Computed values

PBEsol predicts that AsSbSeTe2 [C2] has a smallest first-neighbour distance of selenium of 2.423 Å and a maximum first-shell bond length around selenium of 2.686 Å. PBEsol predicts that Ca2 Ge4 S3 Se3 [No. 10] has a calculated smallest direct gap of 0.686 eV. PBEsol predicts that Co2 Hf1 Sn1 [No. 131] (AFM stacking of FM (100) layers) has a lattice parameter along the a axis of 6.208 Å, a unit-cell edge length c of 6.121 Å, a calculated density of 11.69 g/cm3 and a mean NN distance of 2.659 Å. In the lab, Co2 Hf1 Sn1 (AlCu2Mn type, Fm-3m) shows a density of 11.56 g/cm³ (X-ray density). PBEsol predicts that Au1 Ir1 S4 [No. 10] (under biaxial strain of +1.5% in the (001) plane) has a harmonic average of the effective mass of holes over crystal directions of 0.575 m_0, an E(ε) − E(0) of 5.056 meV atom⁻¹ and an avg. in-plane stress (+ = tension) of 2.890 GPa. r2SCAN predicts that Hf2 Mo3 N6 Zr1 [No. 189] has a volume of 11.0 Å3/atom. HSE06 gives Cd5 Cu1 O6 [No. 157] a largest atomic spin magnetic moment of 0.774 Bohr magnetons. PBEsol predicts that Al5 Mo1 [No. 167] has a density of states within about 0.4 eV of the Fermi energy of 0.274 states/eV per atom and a total energy with respect to the P321 structure of 2.37 meV atom⁻¹. PET-OMat-S (machine-learned potential) gives Co4 Fe1 Pd4 [No. 12] a G_Hill of 68.74 GPa, an E_VRH of 177.8 GPa, a Poisson's ratio ν_H in the Hill approximation of 0.293, a longitudinal sound velocity v_l (polycrystalline) of 4.836 km/s, a transverse sound velocity v_t of the polycrystalline aggregate of 2.617 km/s and a Debye temperature from elastic wave velocities of 368.0 K.